First-principles data

VIr₃ [Pm3̄m], (311) surface plane, 6.9 Å film
functional: r²SCAN
work function: 4.78 eV

CdHg₂S₂Se [Cmc2₁], (010) surface plane, 10.9 Å film
functional: HSE06
ionization energy: 6.11 eV

Sc₅Co₂Au [Fmmm]
functional: GAM
density of states within about 0.4 eV of the Fermi level: 1.162 states/eV per atom

NbMo [Fd-3m]
functional: GGA-PBEsol
bulk modulus: 234 GPa

half-Heusler NaCdAs
functional: LDA
lowest optical phonon at the zone centre (negative if imaginary): 145.7 cm⁻¹

LaYSbTe [R3m]
functional: GGA-PBEsol
density of states within about 0.4 eV of the Fermi level: 0.442 states/eV per atom

ordered PbSnSe₁.₅Te₀.₅ [Amm2]
functional: HISS
theoretical band gap: 0.60 eV

AuSbTe [C2/c], (110) surface plane, 8.4 Å film
functional: vdW-DF2
electron affinity: 4.53 eV

Zr₈Au [I4/mmm], (100) surface plane, 9.6 Å film
functional: r²SCAN
density of states within about 0.2 eV of the Fermi level: 1.224 states/eV per atom

Ag₂SiTe₃ [Cc], (010) surface plane, 19.9 Å film
functional: MS0
remark: doubtful: it includes the strain energy of another functional's geometry
surface energy: 0.31 J/m2

RuPtP, film, in (110) orientation,, about 8 Å thick
functional: HSE06
density of states within about 0.2 eV of the Fermi level: 0.360 states/eV per atom

La4PdPtN4 [Cmmm]
functional: vdW-DF3-opt2
bulk modulus: 123 GPa

Ta3Sn [Pm-3n]
functional: GGA-PBEsol
density of states within about 0.4 eV of the Fermi level: 1.022 states/eV per atom

Al₆PAs₅ [C2], (100) surface plane, 17.9 Å film
functional: HISS
remark: doubtful: it includes the strain energy of another functional's geometry
surface energy: 0.90 J/m2

ZrAgZn₂ [P4/mmm], neutral Zr(Ag) center, 32-atom cell
functional: HSE06
density of states within about 0.4 eV of the Fermi level: 0.452 states/eV per atom

Zn₂MnNbO₆ [P1]
functional: GGA-PBEsol
remark: doubtful
mean electron mass: 1.06 m_e

beta-Cr2N [P-31m]
functional: MN15-L
density of states within about 0.4 eV of the Fermi level: 1.000 states/eV per atom

ordered Cs₀.₂₅K₀.₇₅AcCl₄ [R3̄m]
functional: PET-MAD-S 1.6 (machine-learned potential)
transverse speed of sound in a polycrystal: 1.678 km/s
elastic Debye temperature: 176.5 K

MoSSe [Pnnm], two-dimensional crystal, 1 layer
functional: PET-OMAD-S (machine-learned potential)
remark: doubtful: it includes the strain energy of another functional's geometry
energy of formation: -0.84 eV/atom

Cu3Au-type MgPt₃, (111) surface plane, 6.8 Å film
functional: PET-OMat-S (machine-learned potential)
surface energy: 1.45 J/m2

Sr₃Au₂Sn₂ [C2/m], (001) surface plane, 7.6 Å film
functional: optPBE-vdW
remark: doubtful: it includes the strain energy of another functional's geometry
surface energy: 0.73 J/m2

Ti₃Sb [Pm3̄m], (311) surface plane, 12.4 Å film
functional: GGA-PBEsol
mean distance to the nearest neighbour: 2.767 Å
distance between the film's outermost nuclei: 11.07 Å
shortest distance between two atoms: 2.684 Å

Co₄Ni₂Al₉ [R3]
functional: BEEF-vdW
volume: 13.8 Å³/atom

TiVO3 [R-3]
functional: GGA-PBEsol
largest spin moment on one atom: 1.504 μB

Nb₂Te [P4/nmm]
functional: vdW-DF3-opt1
density of states within about 0.4 eV of the Fermi level: 0.696 states/eV per atom

CdZn₂STe₂ [Imm2], Cl(S) center, 1 in 5
functional: mBEEF
theoretical widest gap near the Fermi level: 1.290 eV
theoretical gap between filled and empty levels: 0.000 eV

Hf₃RhCoCuAl₃ [P6̄], neutral V(Hf) center, 27-atom cell
functional: LDA
density of states within about 0.4 eV of the Fermi level: 0.548 states/eV per atom

orthorhombic ruthenium diboride, Pt(Ru) center, 1 in 8
functional: r²SCAN
lattice constant a: 2.885 Å
lattice constant b: 4.674 Å
lattice constant c: 4.048 Å
mean distance from the doped site to its 8 nearest neighbours: 2.241 Å
change in volume per atom: 1.337 %

LaRhSiN [P4/nmm], (100) surface plane, 5.9 Å film
functional: SevenNet-l3i5 (machine-learned potential)
surface energy: 1.17 J/m2

Zr₈N₃O₂ [C2/m], (110) surface plane, 11.0 Å film
functional: r²SCAN
theoretical band gap: 0.00 eV

GdPd₂Si [Pnma]
functional: MACE-MPA-0 (machine-learned potential)
energy of formation: -0.96 eV/atom

CaCo2Si2N [I4/mmm], (100) surface, 7.4 Å film
functional: GGA-PBEsol
work function: 4.36 eV